Computed values

When the gas-phase reaction HfBr(OMe)3 → Hf(OMe)3 + Br is calculated with PBE0-D3(BJ), the initial-state Hf-Br bond length for the ligand that is lost is 2.526 angstrom, the total WMBO to the leaving ligand is 0.90, the k_rel (relaxed force constant) of the bond undergoing dissociation is 178 N/m, the atoms-in-molecules (AIM) charge on the leaving ligand in the reactant is -0.68 e and the D_e to unrelaxed fragments is 484 kJ/mol.

When the aqueous InCl2(H2O)-PH2 + HF reaction (In–P cleavage, InP cluster model) (1 M etchant, 3 extra explicit solvent waters, competing path to the lowest found, bond from metal to incoming group forms first) is calculated with r2SCAN-D4/SMD//B3LYP-D4 (remark: this method missed its lab check; rough, as a constrained structure stands in for a saddle; the metal has fewer neighbors than in many solids, so may react far more easily than its film; the metal may hold too few waters; ωB97M-V's barriers on metals are below measured ones), the ΔG‡(25 °C, largest rise from reactants or any earlier minimum) is 50.8 kJ/mol.

When an isolated pair of neutral Y and Ba atoms (lowest electronic state found, classical scattering by the repulsive part of the potential, Y striking Ba at rest, by laboratory energy) is calculated with scalar-relativistic r2SCAN (remark: not checked against measurements), the S_n(E = 165 eV) is 465 eV Å², the S_n(E = 494 eV) is 855 eV Å², the S_n(E = 1647 eV) is 1510 eV Å² and the S_n(E = 4942 eV) is 2420 eV Å².

When the reaction CH3C(O)2N* → CH3C(O)O* + N* on Cu(111) is calculated with rev-vdW-DF2 (remark: not checked against measurements), the energy change of the surface reaction, each species adsorbed on its own is -0.86 eV.

We ran RPBE//r2SCAN+rVV10 on the reaction AsH3(g) → AsH2* + H* (dissociative adsorption) at the two atoms of one dimer (bare Si and bare Si) on clean Si(001)-2×1, with one P atom in the nearest like top site that isn't bonded to the site (2.36 nm² cell) (remark: r2SCAN+rVV10 missed its lab check on barriers) and found that its TS energy vs. separated reactants is 0.12 eV and its backward reaction barrier is 2.05 eV.

We ran LDA on w-AlN:(Hf,C) with Hf substituting 4.17% of cations and C substituting 4.17% of anions (0 GPa, Al46Hf2C2N46 quasirandom supercell, single configuration) and found that its static dielectric constant in the c-plane, strain-clamped is 8.51 and its static dielectric constant along c at fixed strain is 11.72.

We ran harmonic transition-state theory on rev-vdW-DF2 on SiF2I* dissociation into SiFI* and F* on the Si-terminated C49-TiSi2(021) surface (a < c < b) (remark: this method missed its lab check on barriers) and found that its log10 k_b (s⁻¹ per site, unit coverages) at 300 °C is 6.7.

We ran ωB97X-D3(BJ) on gaseous WOBr2⁺ (doublet, cation of: dibromooxotungsten) and found that its interatomic distance d(W-O) is 1.652 angstrom, its central atom–ligand distance d(W–Br) is 2.318 angstrom, its angle between two W–Br bonds is 123 deg and its Br–W–O valence angle is 112 deg.

When the isolated neutral F–Cd diatomic system (lowest potential curve found, separated-atom asymptote set to zero) is calculated with scalar-relativistic ωB97M-V (remark: not checked against measurements), the pair interaction energy at an interatomic distance of 1.8 Å is -2.234 eV.

We ran r2SCAN+rVV10 on a tetragonal BaTiO3(001) film (space group P4mm) between two short-circuited SrO-terminated SrRuO3(001) electrodes (17 cation planes thick, ending in TiO2, cubic perovskite SrRuO3 strained to fit the film, abrupt single-domain model, with Zr in place of all the outermost cations at its top interface, polarized toward the top interface, at the interface that the polarization points away from) (remark: not checked against measurements) and found that its interfacial Ti–O contact density (Ti in the film, O in the electrode) is 6.4 per nm², its d_min(Ti_film–O_electrode) is 2.01 angstrom, its average contact length d_avg from titanium in the film to oxygen in the electrode is 2.01 angstrom, its interfacial O–Sr contact density (O in the film, Sr in the electrode) is 25.4 per nm², its d_min(O_film–Sr_electrode) is 2.68 angstrom and its average contact length d_avg from oxygen in the film to strontium in the electrode is 2.68 angstrom.

We ran r2SCAN ΔSCF on r2SCAN+rVV10 geometries on a C atom (in CH3Al; bonded to 3 H and Al) of reacted AlMe2Cl (split into CH3Al (on Co), CH3 (on Co) and Cl (on Co)) on bare Co(0001) (coverage 1.19 per nm²) (remark: not checked against measurements; other products may be lower) and found that its initial-state part of the C 1s shift (relative to C bonded to 3 H and Al in gaseous AlMe2Cl, after adding the adsorbate-free surface's work function) is 0.76 eV.

We ran LAK on r2SCAN geometries on an In atom (neighbours O at 2.12, 2.16, 2.21, 2.23, 2.28 and 2.28 Å; nearest metal Zn at 3.05 Å; 3.59 Å from the defect) at an O vacancy (charge +1; the missing O was bonded to 2 In and 1 Zn; nearest metals Zn at 1.8 Å, In at 2.2 Å, In at 2.3 Å, Zn at 3.2 Å and Zn at 3.3 Å) in amorphous In-Zn-O with In:Zn = 1:3 (remark: a learned potential made the glass; it may ionize in a larger cell; this form is never the stable one in HSE06) and found that its integrated s spin density within the atom's PAW sphere is 0.002 electrons, its p contribution to the atom's net spin in its projector augmented-wave (PAW) sphere is 0.000 electrons and its d component of the site-projected spin magnetisation (PAW sphere) is 0.000 electrons.

When Co on the Si site at the Σ11 (113)[1-10] symmetric tilt grain boundary in fluorite CoSi2 (one antisite atom per 0.94 nm²) is calculated with RPBE (remark: not checked against measurements; the fracture surfaces are metastable), the embrittling potency per antisite atom in the Rice-Wang model, in the sign convention negative = embrittler and positive = cohesion enhancer, for the most stable site on either fracture surface is -0.43 eV.

When the reaction Mo(CO)6 → Mo(CO)5* + CO* at a full inhibitor layer of butylphosphonic acid (bound by BuPO3H2 → PC4H10O3* + ½ H2; 5.9 per nm²), less one molecule per cell, on clean Mo(110) (at a gas pressure of 10 Pa, in a 1.54 nm² simulation cell) is calculated with transition-state theory on optB88-vdW//r2SCAN+rVV10 (remark: not checked against measurements; from a constrained structure, not a true saddle; the final products' energy is unknown; the reference layer relaxed to a lower form; with estimated vibrations), the log10 of net reaction events per site per second at 150 °C, disregarding competing reactions is -82.9, the log10 of net reaction events per site per second at 250 °C, disregarding competing reactions is -67.8 and the log10 of net reaction events per site per second at 350 °C, disregarding competing reactions is -57.5.

When an O atom (bonded to 2 In and 2 Ga at 1.91 to 2.55 Å) in amorphous In-Ga-Zn oxide (In:Ga:Zn = 1:3:2) (defect-free, quenched sample 3) is calculated with r2SCAN with semicore states (remark: such values missed their lab check; a learned potential made the glass), the ¹⁷O quadrupole coupling C_Q (eQV_zz/h) is 3.89 MHz.

We ran transition-state theory on rev-vdW-DF2//r2SCAN+rVV10 on the reaction HfCl4 → HfCl3* + Cl* at a full inhibitor layer of (dimethylamino)trimethylsilane (bound by SiMe3(NMe2) + H* → SiC3H9* + C2H7N; 2.5 per nm²), less one molecule per cell, on disordered RuO2 layer on Ru(0001), with 3.8 OH per nm² (a model of ruthenium's native oxide) (1.57 nm² cell, gas at 10 Pa) (remark: not checked against measurements; its electronic state is in doubt; one patch of a glass that a learned potential made; the product can fall back, so it assumes a further step that takes 1 s; with estimated vibrations) and found that its log10 of net reaction events per site per second at 150 °C, disregarding competing reactions is -5.8, its log10 of net reaction events per site per second at 250 °C, disregarding competing reactions is -4.6 and its log10 of net reaction events per site per second at 350 °C, disregarding competing reactions is -3.9.

When the surface reaction CH3NHCCH2_ads → CH2CNHCH2_ads + H_ads on single-crystal Ru(0001) is calculated with rev-vdW-DF2 (remark: not checked against measurements), the energy change of the surface reaction, each species adsorbed on its own is -0.20 eV.

When the unimolecular decomposition InClI⁻ → Cl⁻ + InI in vacuum is calculated with ωB97M-V//ωB97X-D3(BJ) (remark: not checked against measurements), the energy change on dissociation at 0 K is 1.76 eV.

We ran optB88-vdW//r2SCAN+rVV10 on the reaction Hf(NMe2)4 → C8H23HfN4* + H* (by C-H scission; Hf(NMe2)4 = tetrakis(dimethylamido)hafnium) at a full inhibitor layer of CF3COOH (bound by CF3COOH → C2OF3* + O* + ½ H2; 3.4 per nm²), less one molecule per cell, on bare W(110) (1.48 nm² cell) (remark: not checked against measurements; a product has no bond to the surface, and might desorb) and found that its reaction energy with the products still adsorbed, referenced to the separated reactants is -2.00 eV.

We ran HSE06 (relaxed in HSE06) on the fluorine-on-oxygen substitutional defect in amorphous indium-gallium-zinc oxide (In:Ga:Zn molar ratio of 1:1:4) (O site originally coordinated by four Zn atoms at 1.99, 2.03, 2.04 and 2.09 Å) (remark: a learned potential made the glass; not checked against measurements; one site in one model) and found that its (+/-) level's depth below the conduction band minimum is -0.68 eV.

When Ti at the coincidence heterointerface of Rh(111) on Si-terminated 3C-SiC(111) (areal solute density 1/0.75 nm⁻², commensurate 4:3 surface cells, θ = 30°, ε(SiC) = 0.7%, 0.7%) is calculated with r2SCAN (remark: not checked against measurements; an idealized interface, with no sites tried inside the SiC; the conductor would break within itself first; includes a transfer of charge that parted faces wouldn't have), the free-surface segregation energy of a solute from a substitutional site in bulk Rh to the SiC fracture surface (negative if bound) is 2.36 eV.

When TMA on Si(111) terminated by one F per top-layer Si atom (adsorbed as the whole molecule, 0.87 per square nanometre) is calculated with rev-vdW-DF2//r2SCAN+rVV10 (remark: not checked against measurements; an idealized termination), the ΔE_ads relative to ½ Al2(CH3)6(g) is 0.11 eV.

When non-defect Si–Si bond near the interface of Si(001) covered by Si4O5N2 (1.0 Å into the Si from interface 1, total charge 0, reaction: Si-Si + HF → Si-F + H-Si) is calculated with HSE06 + transition-state theory with a kT/h prefactor (remark: one path at one site in one model; not checked against measurements), the common logarithm of the forward rate coefficient in s⁻¹, with zero-point correction, at 125 °C is -4.2, the common logarithm of the forward rate coefficient in s⁻¹, with zero-point correction, at 400 °C is 3.0, the zero-point-corrected log10 of the reverse reaction rate in s⁻¹ at 125 °C is -10.7 and the zero-point-corrected log10 of the reverse reaction rate in s⁻¹ at 400 °C is -0.8.

We ran LAK on r2SCAN geometries on an O atom (bonded to 2 In, 1 Ga and 1 Zn; 2.99 Å from the defect) at interstitial H (charge +1; as a hydroxyl; nearest metals Ga at 2.4 Å, Ga at 2.5 Å, Zn at 2.7 Å, Ga at 3.0 Å and Ga at 3.1 Å) in amorphous form of InGaZnO4 (remark: such values missed their lab check; a learned potential made the glass) and found that its ¹⁷O quadrupole coupling C_Q (eQV_zz/h) is -3.27 MHz.

When TiN (space group Fm-3m, cubic) (stretched along [111], otherwise unconstrained) is calculated with r2SCAN, the length of the most stretched Ti–N bond at 0% tensile strain is 2.116 angstrom, the length of the most stretched Ti–N bond at 1% tensile strain is 2.119 angstrom, the length of the most stretched Ti–N bond at 2.5% tensile strain is 2.125 angstrom, the length of the most stretched Ti–N bond at 5% tensile strain is 2.136 angstrom, the length of the most stretched Ti–N bond at 7.5% tensile strain is 2.148 angstrom and the length of the most stretched Ti–N bond at 10% tensile strain is 2.161 angstrom.

We ran HISS on an interstitial B atom (B_i) in zincblende SiGe (space group F-43m, cubic) (ordered alloy, total magnetic moment 0 μB for q = +1 and 1 μB for q = 0, metastable configuration for q = +1) (remark: one charge is never the lowest (negative U); such values missed their lab check) and found that its Franck–Condon relaxation energy in charge state +1 after a vertical transition from charge state 0 is 0.24 eV, its S (q = +1, from the q = 0 geometry) is 16, its effective phonon frequency ħΩ for charge state +1 in the +1/0 configuration coordinate diagram is 15 meV, its Franck–Condon relaxation energy in charge state 0 after a vertical transition from charge state +1 is 0.08 eV, its S (q = 0, from the q = +1 geometry) is 7.0 and its effective phonon frequency ħΩ for charge state 0 in the +1/0 configuration coordinate diagram is 12 meV.

When an interstitial Mg atom (Mg_i) in sinoite (Si2ON2) is calculated with G0W0@r2SCAN + r2SCAN relaxation energies (remark: a lower state may be missing; the carriers may be the host's own; an unsure finite-size correction; the host's gap may be too narrow; the carriers probably lie mostly on the host's atoms; not converged with the cell's size; not checked against measurements), the (2+/0) level relative to the valence band maximum is 4.81 eV.

When an O atom (bonded to 2 In, 1 Ga and 1 Zn; 3.39 Å from the defect) at an O vacancy holding one H (charge +1; as H on metal; the missing O was bonded to 2 In and 2 Zn; nearest metals Zn at 1.9 Å, In at 2.1 Å, In at 2.5 Å, Zn at 3.0 Å and Ga at 3.4 Å) in amorphous In-Ga-Zn oxide (In:Ga:Zn = 1:1:2) is calculated with r2SCAN (remark: not checked against measurements; a learned potential made the glass; without the cell's charged background, about 0.2 eV higher per unit of positive charge; with the core hole its sign may differ), the O 1s binding energy shift in the initial-state approximation, relative to the O mean in the pristine film is 0.95 eV and the initial-state chemical shift of the O 1s XPS binding energy from the same atom's defect-free value is 0.11 eV.

When substitutional Sb on the N site (Sb_N) in beta-Si3N4 (net charge -3, electron spin 1/2, host N site with 3 bonds to Si averaging 1.74 Å, symmetry close to C1) is calculated with HSE06 (remark: this charge is never the stable one), the spin population summed over all N atoms is 0.32 electrons, the spin population summed over all Sb atoms is 0.25 electrons and the spin population summed over all Si atoms is 0.43 electrons.

When Sr-substituted polar orthorhombic Hf0.5Zr0.5O2 with Sr on 3.12% of cation sites and 1.56% of the O sites vacant to compensate it (coherently strained (111) film, +1% biaxial, disorder represented by one Zr16Hf15SrO63 quasirandom cell, single ferroelectric domain, 1-axis long, 3-axis parallel to the fluorite-referenced polarization) is calculated with r2SCAN (remark: not checked against measurements), the stiffness coefficient C11 is 317 GPa, the stiffness coefficient C22 is 370 GPa, the stiffness coefficient C33 is 371 GPa, the stiffness coefficient C23 is 118 GPa, the stiffness coefficient C13 is 91 GPa and the stiffness coefficient C12 is 118 GPa.

When NiAl (CsCl prototype), Σ3 (111)[1-10] symmetric tilt grain boundary, W on Al site (solute at its minimum-energy site, area per solute 0.57 nm²) is calculated with r2SCAN, the solute-to-nearest-Ni distance for the W solute is 2.57 angstrom, the solute-to-nearest-Al distance for the W solute is 2.94 angstrom, the Bader partial charge of the W impurity atom is 0.54 e, the local magnetic moment of the W solute from Hirshfeld analysis is 0.00 μ_B and the Voronoi volume of the W solute is 13.8 Å³.

We ran LAK on Ni7Hf3 (space group P-1, triclinic) (relaxed using the r2SCAN functional, a the shortest axis and c the longest) and found that its resistivity × mean free path (constant MFP, based on direction-averaged conductivity) is 22.1 ×10⁻¹⁶ Ω m².